Simulation summary

| Formula | Symmetry | Case | Method | Remark | Result |
|---|---|---|---|---|---|
| amorphous In-Ga-Zn-O (In:Ga:Zn = 2:3:1) | - | O atom (bonded to 2 In, 1 Ga and 1 Zn; to 2 In and 1 Zn without the defect; 2.67 Å from the defect) at an O vacancy holding one H (charge +1; as H on metal; the missing O was bonded to 1 In and 2 Ga; nearest metals Ga at 1.6 Å, In at 2.5 Å, Ga at 2.8 Å, Ga at 2.8 Å and In at 3.2 Å) | HSE06 on r2SCAN geometries | such values missed their lab check; a learned potential made the glass; includes a lasting rearrangement of the glass | C_Q (e²qQ/h) of ¹⁷O -2.37 MHz |
| clean Co(0001) | - | ordered monolayer of the thiol C12H10S (R-SH → RS* + ½ H2, R = biphenyl-4-yl), packing density 3.81 molecules/nm², 2 per supercell | optB88-vdW on rev-vdW-DF2 geometries | not checked against measurements | reaction energy per molecule relative to the uncoated surface and gas-phase molecules (negative = favorable) -2.56 eV |
| diffusion of the interstitial F along the (101)[010] symmetric tilt grain boundary in θ-CuAl2 | - | - | RPBE | not checked against measurements; a lower structure of the clean boundary exists | defect segregation energy, E_seg, from the CuAl2 bulk to the boundary (negative for attraction) -0.51 eV |
| CoPtO2 | R-3m | - | TASK | not checked against measurements | spin-summed Fermi surface area 13.7 Å⁻²; Fermi velocity averaged over the Fermi surface 11.1 ×10⁵ m/s; Fermi-level DOS per atom 0.0784 states/(eV atom) |
| non-crystalline In-Zn oxide of metal composition In:Zn = 5:1 | - | O atom (bonded to 1 In and 3 Zn; 3.04 Å from the defect) at an O vacancy (charge +2; the missing O was bonded to 2 In and 1 Zn; nearest metals Zn at 2.3 Å, In at 2.5 Å, In at 2.9 Å, Zn at 3.2 Å and In at 3.2 Å) | r2SCAN | not checked against measurements; a learned potential made the glass; without the cell's charged background, about 0.2 eV higher per unit of positive charge; with the core hole its sign may differ | O 1s BE shift (initial state only) vs. mean O BE of the defect-free film 0.57 eV; O 1s binding energy shift in the initial-state approximation, relative to the same atom without the defect 0.30 eV |
| SiC | P6_3mc | Mo substituting for Si at the C-core vacancy-type Frank partial dislocation, 4H polytype, b = 1/4[0001], u = ⟨11-20⟩, stacking-fault plane (0001), lowest-energy core model found, linear defect density 1 per 12.3 Å | r2SCAN | - | shortest interatomic distance to Mo at the core in charge state 0 1.99 Å; Loewdin partial charge of the molybdenum atom at the dislocation core, for overall defect charge 0 0.95 e; local magnetic moment of Mo at the dislocation core, charge state 0 (Hirshfeld partitioning) 1.44 μ_B; distance from the dislocation core center to the most stable site, q = 0 2.3 Å; excess Voronoi volume of its most stable site in the clean dislocation core, for charge state 0 10.4 % |
| WN | Pm-3m | S migration by the interstitial mechanism, at rest S takes a site of N and pushes that atom out | r2SCAN+rVV10 + harmonic transition-state theory on rescaled r2SCAN geometries and vibrations | not checked against measurements; the lowest interstitial has a host atom off its site, which may take a high barrier to reach; in the undisturbed crystal it would dissolve less, bind to vacancies more strongly and perhaps move faster; one saddle of the network is mostly a move of host atoms, with an assumed prefactor; a lower path may have been missed; most of the impurity would be trapped at vacancies, so a measured diffusivity would be lower | log₁₀ D (D in m²/s) at 100 °C -71.1; log₁₀ D (D in m²/s) at 400 °C -42.6; log₁₀ D (D in m²/s) at 800 °C -29.3; effective activation energy of diffusivity, −kB d(ln D)/d(1/T), at 400 °C 4.74 eV; base-10 logarithm of the Arrhenius prefactor for diffusion in m²/s at 400 °C -7.1 |
| gaseous Cr(CO)5(PF3) | - | name: pentacarbonyl(trifluorophosphine)chromium | binary-encounter-Bethe (BEB) theory on G0W0 levels//ωB97X-D3(BJ) | not checked against measurements | maximum total EI cross section 24.5 Å²; electron kinetic energy at the ionisation cross-section peak (E_peak) 99 eV |
| NiAl | Pm-3m | Zr diffusing by the vacancy mechanism, from substitutional Zr on the Ni sublattice plus an Ni vacancy, the most stable pair having Zr on an Al site | r2SCAN | not checked against measurements; the host rearranges differently round the pair and the lone vacancy | Eb(solute–vacancy), with Eb > 0 for attraction 0.40 eV |
| bare Al(111) | - | ordered monolayer of the phosphonic acid C12H27O3P (R-PO(OH)2 → RPO3H* + ½ H2, R = dodecyl), 4.15 molecules per nm², 2 per cell | optB88-vdW on rev-vdW-DF2 geometries | not checked against measurements; noisy by about 0.05 eV | bare-substrate work function 4.21 eV |
| AlN | P6_3mc | Al primary knock-on atom (PKA), wurtzite, PKA coordinated by 4 N, 192-atom box at 0 K, initial velocity along [-0.52 1 -0.48 0.13], 41° from the closest bond, line of flight 0.4 Å from the Al atom 3.1 Å in front, single 61.6 eV event | r2SCAN molecular dynamics | - | time to peak potential energy 69.4 fs; PKA displacement at the potential energy maximum 3.59 Å; shortest Al-Al interatomic distance in the supercell during the trajectory 1.41 Å; Al–N distance of closest approach in the simulation cell 1.33 Å; shortest N-N interatomic distance in the supercell during the trajectory 1.34 Å |
| non-crystalline La2Si2O7 | - | one Ar atom, lowest-energy solute site in one amorphous cell, centred 2.22 Å from the nearest atom of the solute-free host, minimum solute–host separation r(Ar–O) = 2.84 Å | PBE0-D3(BJ) on r2SCAN+rVV10 geometries | not checked against measurements; a learned potential made the glass; bonds of the glass change | incorporation energy relative to the isolated gas species (negative if bound) 0.54 eV |